Simulation summary

- NbRe₃S₄Te₄ in R3m: LDA mean atomic volume 21.1 A^3/atom